Computed values

## HfPt3B2 (P6/mmm)
r²SCAN results
net spin moment: 0.0 μB per atom

## half-Heusler InLiGe
r²SCAN results
net spin moment: 0.0 μB per atom

## PtSrSi₂As (I4mm)
r²SCAN results
net spin moment: 0.0 μB per atom

## Ti₃Ca₅F₁₆ (R-3m)
r²SCAN results
remark: the magnetic order is undecided
net spin moment: 0.1 μB per atom

## BiBaTeS₂ (P2₁/c)
r²SCAN+rVV10 results
net spin moment: 0.0 μB per atom

## TaCoBa₂Se₆ (C2/m)
r²SCAN+rVV10 results
net spin moment: 0.0 μB per atom

## Tl₃KF₆ (Fm-3m)
HSE06 results
net spin moment: 0.0 μB per atom

## Fe4HfN5 (R3m)
r²SCAN results
net spin moment: 0.0 μB per atom

## Hf₂YN₂ (P-3m1)
r²SCAN results
net spin moment: 0.1 μB per atom

## Zn2TiGeN4 (I-4)
r²SCAN results
net spin moment: 0.0 μB per atom

## Eu₃B₂O₆ (R-3m)
r²SCAN results
net spin moment: 1.9 μB per atom

## Re₄YB₄ (P4₂/n)
r²SCAN results
net spin moment: 0.0 μB per atom

## Be₃MnMo₂ (P6₃/mmc)
r²SCAN results
net spin moment: 0.0 μB per atom

## In₅P₃Te₃ (Pmm2)
r²SCAN+rVV10 results
net spin moment: 0.0 μB per atom

## Ga₉Pd₂U₃ (Immm)
r²SCAN results
net spin moment: 0.0 μB per atom

## AuCoCs₂F₆ (I4/mmm)
r²SCAN+U results
net spin moment: 0.2 μB per atom